Simulation summary

Within B3LYP-D4/C-PCM, the second intermediate in the aqueous cleavage of the Si-O bond of Si(OH)2F-OSiH3 (a cluster model of SiO2) by HF2⁻ (2 further explicit waters, etchant at 1 mol/L, associative path; at this point: adduct) is found to have an interatomic distance r(Si-O) for the bond to the departing group of 1.973 Å.

Within ωB97X-D3(BJ), an intermediate of the gas-phase reaction Hf(CH3O)3Cp + SiH(OSiH3)3 → HfH(CH3O)2Cp + Si(OCH3)(OSiH3)3 (singlet, with both the old and the new bonds; second reactant: a molecular model of a hydride; surface modeled: silica) is found to have a distance between the Si and O atoms that become bonded in the reaction of 1.83 Å and a Mayer bond index of the Si-O bond that the reaction creates of 0.67.

Within ωB97X-D3(BJ), the gas-phase protolysis Si(OCH3)4 + N2H4 → Si(NHNH2)(OCH3)3 + CH3OH is found to have a reacting Si-O bond length in reactant 1 of 1.63 Å, a Si–O Mayer bond order in the first reactant (reacting bond) of 1.21, a Hirshfeld atomic charge on silicon in reactant 1 of 0.55 e, a reacting H-N bond distance in reactant 2 of 1.02 Å and a H-N Mayer BO (reacting bond, reactant 2) of 0.99.

Within B3LYP-D4/C-PCM, transition state 3 of H3O⁺-promoted hydrolytic cleavage of the Si-O bond in the SiO2 model cluster Si(OH)F2-OSiH3, aqueous (1 further explicit water, etchant at 1 mol/L, associative path; at this point: Si-O breaks and H transfer) is found to have an interatomic distance r(Si-O) for the bond to the departing group of 2.023 Å and an imaginary frequency magnitude of 125 cm-1.

the first intermediate in the aqueous cleavage of the Si-O bond of Si(OH)F2-OSiH3 (a cluster model of SiO2) by water (4 further explicit waters, in pure water, associative path; at this point: adduct) was studied in B3LYP-D4/C-PCM, where its interatomic distance r(Si-O) for the bond to the departing group equals 1.645 Å.

the second intermediate in the aqueous cleavage of the Si-O bond of Si(OH)F2-OSiH3 (a cluster model of SiO2) by HF (6 further explicit waters, etchant at 1 mol/L, associative path; at this point: adduct) was studied in B3LYP-D4/C-PCM, where its interatomic distance r(Si-O) for the bond to the departing group equals 1.867 Å.